With r²SCAN, we obtain for Y4N2Se2S (C2/m) a C46 of -7.6 GPa.